At the PBEsol level, W2 supported on Si(100)-2×1 saturated with OH and H (one of each per dimer, all OH on the same side of the row) (lowest form found, including any reaction with the surface) (remark: the same calculation in r2SCAN+rVV10 missed its lab check; an atom lies within the surface; it reacts with the surface, and a lower structure may well be missing) shows a per-atom dissociation energy of the supported cluster into isolated adatoms of 0.25 eV, an energy per atom above the bulk-metal reference of 3.18 eV and an E$_{b}$/n relative to isolated gas-phase atoms (positive = bound) of 5.96 eV. At the r2SCAN+rVV10 level, a supported Sn_6 cluster on bare TiN(100) (lowest form found, unreacted with the surface) (remark: this method missed its lab check; a larger cell may hold a lower, longer shape) shows a per-atom dissociation energy of the supported cluster into isolated adatoms of 0.21 eV, an energy to remove one atom from the cluster as an isolated adatom of 0.30 eV, an E$_{b}$/n relative to isolated gas-phase atoms (positive = bound) of 3.22 eV, a reaction energy for dissociation into adsorbed fragments of 4 and 2 atoms of 0.03 eV and a reaction energy for dissociation into adsorbed fragments of 3 and 3 atoms of 0.10 eV. At the RPBE level, Sn3 cluster adsorbed on the bare (100) surface of distorted cubic TaN (lowest form found, unreacted with the surface) (remark: the same calculation in r2SCAN+rVV10 missed its lab check; a soft, vacancy-free slab, unlike the real crystal) shows a per-atom dissociation energy of the supported cluster into isolated adatoms of 0.01 eV, an energy to remove one atom from the cluster as an isolated adatom of -0.01 eV and an E$_{b}$/n relative to isolated gas-phase atoms (positive = bound) of 2.68 eV. According to rev-vdW-DF2, a 3-atom Cu cluster on β-Si3N4(10-10) with 4.5 NH2 and 4.5 NH per nm² (lowest form found, unreacted with the surface) (remark: the same calculation in r2SCAN+rVV10 missed its lab check; may include a change of the surface itself) has a per-atom dissociation energy of the supported cluster into isolated adatoms of 1.00 eV, an energy per atom above the bulk-metal reference of 1.57 eV and an E$_{b}$/n relative to isolated gas-phase atoms (positive = bound) of 2.03 eV. According to rev-vdW-DF2, Pt_4 cluster on 1L-MoS$_{2}$ (lowest form found, unreacted with the surface) (remark: the same calculation in r2SCAN+rVV10 missed its lab check) has a per-atom dissociation energy of the supported cluster into isolated adatoms of 0.86 eV, an energy to remove one atom from the cluster as an isolated adatom of 1.83 eV, an energy per atom above the bulk-metal reference of 1.96 eV and a reaction energy for dissociation into adsorbed fragments of 2 and 2 atoms of 2.84 eV. According to r2SCAN+rVV10, a 6-atom Ag cluster on Cu(100) (lowest form found, unreacted with the surface) (remark: this method missed its lab check; a larger cell may hold a lower, longer shape) has a per-atom dissociation energy of the supported cluster into isolated adatoms of 0.23 eV, an energy to remove one atom from the cluster as an isolated adatom of 0.33 eV, an energy per atom above the bulk-metal reference of 0.11 eV, an E$_{b}$/n relative to isolated gas-phase atoms (positive = bound) of 3.07 eV, a reaction energy for dissociation into adsorbed fragments of 4 and 2 atoms of 0.34 eV and a reaction energy for dissociation into adsorbed fragments of 3 and 3 atoms of 0.37 eV. At the rev-vdW-DF2 level, a cluster of 2 Ru atoms on the clean rutile TiO$_{2}$(110) surface (lowest form found, unreacted with the surface) (remark: the same calculation in r2SCAN+rVV10 missed its lab check; depends on the slab's thickness) shows a per-atom dissociation energy of the supported cluster into isolated adatoms of 1.30 eV, an energy to remove one atom from the cluster as an isolated adatom of 2.59 eV, an energy per atom above the bulk-metal reference of 3.11 eV and an E$_{b}$/n relative to isolated gas-phase atoms (positive = bound) of 4.05 eV. At the PBEsol level, cluster of 4 Au atoms on Ir(111) (lowest form found, unreacted with the surface) (remark: the same calculation in r2SCAN+rVV10 missed its lab check; a larger cell may hold a lower, longer shape) shows a per-atom dissociation energy of the supported cluster into isolated adatoms of 0.20 eV, an energy to remove one atom from the cluster as an isolated adatom of 0.36 eV, an energy per atom above the bulk-metal reference of 0.17 eV, an E$_{b}$/n relative to isolated gas-phase atoms (positive = bound) of 3.56 eV and a reaction energy for dissociation into adsorbed fragments of 2 and 2 atoms of 0.45 eV. At the PBEsol level, Ir_2 cluster on 1L-WSe$_{2}$ (lowest form found, unreacted with the surface) (remark: the same calculation in r2SCAN+rVV10 missed its lab check; rests on an intact structure that is metastable against reacting with the surface; its magnetic state differs between methods) shows a per-atom dissociation energy of the supported cluster into isolated adatoms of 0.45 eV, an energy to remove one atom from the cluster as an isolated adatom of 0.89 eV, an energy per atom above the bulk-metal reference of 4.48 eV and an E$_{b}$/n relative to isolated gas-phase atoms (positive = bound) of 3.90 eV. According to rev-vdW-DF2, a 5-atom Cu cluster on bare hexagonal La2O3(0001) (lowest form found, unreacted with the surface) (remark: the same calculation in r2SCAN+rVV10 missed its lab check) has a per-atom dissociation energy of the supported cluster into isolated adatoms of 1.23 eV, an energy to remove one atom from the cluster as an isolated adatom of 1.45 eV, an energy per atom above the bulk-metal reference of 1.28 eV, an E$_{b}$/n relative to isolated gas-phase atoms (positive = bound) of 2.31 eV and a reaction energy for dissociation into adsorbed fragments of 3 and 2 atoms of 1.55 eV. At the rev-vdW-DF2 level, a cluster of 3 ruthenium atoms on the (101) face of α-cristobalite SiO$_{2}$ bearing 4.9 silicon-hydrogen bonds per square nanometer (lowest form found, including any reaction with the surface) (remark: the same calculation in r2SCAN+rVV10 missed its lab check; it reacts with the surface, and a lower structure may well be missing) shows a per-atom dissociation energy of the supported cluster into isolated adatoms of 2.03 eV, an energy per atom above the bulk-metal reference of 2.86 eV and an E$_{b}$/n relative to isolated gas-phase atoms (positive = bound) of 4.30 eV. According to rev-vdW-DF2, a supported Ag_6 cluster on bare InP(110) (lowest form found, unreacted with the surface) (remark: the same calculation in r2SCAN+rVV10 missed its lab check; a larger cell may hold a lower, longer shape) has a per-atom dissociation energy of the supported cluster into isolated adatoms of 0.48 eV, an energy per atom above the bulk-metal reference of 0.59 eV, an E$_{b}$/n relative to isolated gas-phase atoms (positive = bound) of 2.18 eV, a reaction energy for dissociation into adsorbed fragments of 4 and 2 atoms of -0.04 eV and a reaction energy for dissociation into adsorbed fragments of 3 and 3 atoms of 0.50 eV. At the PBEsol level, a 5-atom Mn cluster on bare GaN(10-10) (lowest form found, unreacted with the surface) (remark: the same calculation in r2SCAN+rVV10 missed its lab check) shows a per-atom dissociation energy of the supported cluster into isolated adatoms of 0.65 eV, an energy to remove one atom from the cluster as an isolated adatom of 1.03 eV, an E$_{b}$/n relative to isolated gas-phase atoms (positive = bound) of 3.17 eV and a reaction energy for dissociation into adsorbed fragments of 3 and 2 atoms of 1.90 eV. At the PBEsol level, Ag_5 cluster on hydroxylated α-Al$_{2}$O$_{3}$(0001) with 15.3 bridging OH groups per nm² (lowest form found, unreacted with the surface) (remark: the same calculation in r2SCAN+rVV10 missed its lab check) shows a per-atom dissociation energy of the supported cluster into isolated adatoms of 1.23 eV, an energy to remove one atom from the cluster as an isolated adatom of 1.37 eV, an energy per atom above the bulk-metal reference of 1.40 eV, an E$_{b}$/n relative to isolated gas-phase atoms (positive = bound) of 1.69 eV and a reaction energy for dissociation into adsorbed fragments of 3 and 2 atoms of 1.39 eV. According to r2SCAN+rVV10, a supported Cu_3 cluster on bare MgO(100) (lowest form found, unreacted with the surface) (remark: this method missed its lab check) has a per-atom dissociation energy of the supported cluster into isolated adatoms of 0.83 eV, an energy to remove one atom from the cluster as an isolated adatom of 1.15 eV, an energy per atom above the bulk-metal reference of 1.94 eV and an E$_{b}$/n relative to isolated gas-phase atoms (positive = bound) of 2.19 eV. At the r2SCAN+rVV10 level, cluster of 3 Ti atoms on W(110) (lowest form found, unreacted with the surface) (remark: this method missed its lab check) shows a per-atom dissociation energy of the supported cluster into isolated adatoms of 0.11 eV, an energy to remove one atom from the cluster as an isolated adatom of 0.30 eV, an energy per atom above the bulk-metal reference of -0.38 eV and an E$_{b}$/n relative to isolated gas-phase atoms (positive = bound) of 5.25 eV. At the r2SCAN+rVV10 level, a 5-atom Pt cluster on bare monoclinic HfO2(-111) (lowest form found, unreacted with the surface) (remark: this method missed its lab check; rests on an intact structure that is metastable against reacting with the surface) shows a per-atom dissociation energy of the supported cluster into isolated adatoms of 1.37 eV and an energy to remove one atom from the cluster as an isolated adatom of 1.56 eV. At the rev-vdW-DF2 level, Ru_4 cluster on the clean m-ZrO$_{2}$($\bar{1}$11) surface (lowest form found, unreacted with the surface) (remark: the same calculation in r2SCAN+rVV10 missed its lab check; rests on an intact structure that is metastable against reacting with the surface) shows a per-atom dissociation energy of the supported cluster into isolated adatoms of 1.32 eV and an energy to remove one atom from the cluster as an isolated adatom of 2.14 eV. According to PBEsol, a 2-atom Al cluster on a single sheet of h-BN (lowest form found, unreacted with the surface) (remark: the same calculation in r2SCAN+rVV10 missed its lab check) has a per-atom dissociation energy of the supported cluster into isolated adatoms of 0.77 eV, an energy to remove one atom from the cluster as an isolated adatom of 1.54 eV, an energy per atom above the bulk-metal reference of 2.68 eV and an E$_{b}$/n relative to isolated gas-phase atoms (positive = bound) of 1.12 eV. According to HSE06+D3(BJ)//r2SCAN+rVV10, a 2-atom Ta cluster on monolayer WS2 (lowest form found, unreacted with the surface) (remark: the same calculation in r2SCAN+rVV10 missed its lab check; a much lower form may have been missed; rests on an intact structure that is metastable against reacting with the surface) has a per-atom dissociation energy of the supported cluster into isolated adatoms of 1.23 eV, an energy to remove one atom from the cluster as an isolated adatom of 2.45 eV and an E$_{b}$/n relative to isolated gas-phase atoms (positive = bound) of 3.52 eV. At the r2SCAN+rVV10 level, a 4-atom Al cluster on Ag(111) (lowest form found, unreacted with the surface) (remark: this method missed its lab check) shows a per-atom dissociation energy of the supported cluster into isolated adatoms of 0.62 eV, an energy to remove one atom from the cluster as an isolated adatom of 0.98 eV, an energy per atom above the bulk-metal reference of 0.47 eV, an E$_{b}$/n relative to isolated gas-phase atoms (positive = bound) of 3.26 eV and a reaction energy for dissociation into adsorbed fragments of 2 and 2 atoms of 1.17 eV. At the r2SCAN+rVV10 level, cluster of 3 Ir atoms on Rh(111) (lowest form found, unreacted with the surface) (remark: this method missed its lab check; the slab's magnetism may be an artefact) shows a per-atom dissociation energy of the supported cluster into isolated adatoms of 0.73 eV, an energy to remove one atom from the cluster as an isolated adatom of 1.31 eV, an energy per atom above the bulk-metal reference of 1.69 eV and an E$_{b}$/n relative to isolated gas-phase atoms (positive = bound) of 5.89 eV. According to r2SCAN+rVV10, a 2-atom ruthenium nucleus on the graphene surface (lowest form found, unreacted with the surface) (remark: this method missed its lab check) has a per-atom dissociation energy of the supported cluster into isolated adatoms of 0.82 eV, an energy to remove one atom from the cluster as an isolated adatom of 1.64 eV, an energy per atom above the bulk-metal reference of 4.45 eV and an E$_{b}$/n relative to isolated gas-phase atoms (positive = bound) of 2.22 eV. According to PBEsol, cluster of 6 Rh atoms on Ta(110) (lowest form found, unreacted with the surface) (remark: the same calculation in r2SCAN+rVV10 missed its lab check) has a per-atom dissociation energy of the supported cluster into isolated adatoms of 0.00 eV, an energy to remove one atom from the cluster as an isolated adatom of 0.02 eV, an energy per atom above the bulk-metal reference of -0.74 eV, an E$_{b}$/n relative to isolated gas-phase atoms (positive = bound) of 7.41 eV, a reaction energy for dissociation into adsorbed fragments of 4 and 2 atoms of 0.13 eV and a reaction energy for dissociation into adsorbed fragments of 3 and 3 atoms of 0.12 eV.